Al1 Sc1 (space group Pm-3m), free-standing [100] nanowire (d = 0.76 nm), 8 atoms per repeat, as Al4Sc4, 300 K, current along the wire; RPBE on rescaled r2SCAN geometries (remark: not checked against measurements); ballistic Landauer conductance 2.98 G₀; ballistic electrical conductance divided by cross-section area 0.496 ×10¹⁵ S/m²; ballistic conductance per unit area normalised by its bulk value 1.31; (σ/τ)/(σ/τ)_bulk at equal constant τ 0.859; majority-spin fraction of the ballistic conductance 49 %
Al3 Hf1 (space group I4/mmm), free-standing [001] nanowire (d = 0.63 nm), D022 structure, 16 atoms per repeat, as Al12Hf4, 300 K, current along the wire; DFT-r2SCAN (remark: not checked against measurements; partly reconstructed from the ideal cut; magnetic here, unlike the bulk, perhaps spuriously); ballistic Landauer conductance at μ − E_F = -0.2 eV 1.36 G₀; ballistic Landauer conductance at μ − E_F = -0.1 eV 0.624 G₀; ballistic Landauer conductance at μ − E_F = +0.1 eV 0.834 G₀; ballistic Landauer conductance at μ − E_F = +0.2 eV 1.46 G₀